- C in-diffusion at Si-terminated IrSi(011), axes b < a < c, 1.3 C atoms/nm², from its most stable site up to 2.15 Å deep to that 2.15 to 4.3 Å deep: BEEF-vdW on rescaled rev-vdW-DF2 geometries (remark: not checked against measurements; a whole plane shifted sideways, so it may depend on the slab's size) overall barrier (without zero-point energy) 1.40 eV
- inward diffusion of O at the Al-terminated γ-TiAl(110) surface, indices of the four-atom cell, 1.5 O atoms/nm², from its most stable site up to 2.15 Å deep to that 2.15 to 5 Å deep: RPBE on rescaled rev-vdW-DF2 geometries (remark: not checked against measurements) overall barrier (without zero-point energy) 1.35 eV
- oxygen outdiffusion at the ruthenium (0001) surface, 5.2 O/nm² adlayer (3/cell), weakest-bound atom, 2.15–4.3 Å deep → subsurface ≤ 2.15 Å deep, most stable site of each range, rest on the surface: RPBE on rescaled rev-vdW-DF2 geometries (remark: not checked against measurements) overall barrier (without zero-point energy) 1.40 eV
- hydroxylated monoclinic HfO2(-111), with 2.3 terminal OH, 2.3 bridging OH and 2.3 H2O per nm², reaction O-H* + SiMe3(NMe2) → O-SiMe3* + HNMe2 (first ligand exchange), A$_{cell}$ = 1.31 nm²: HSE06-D3(BJ)//r²SCAN+rVV10 (remark: r2SCAN+rVV10 missed its lab check on barriers; a higher saddle may lie on the way; a lower path may exist; includes a rearrangement after desorption) overall barrier (largest rise from any state to a later one, desorption included) 0.64 eV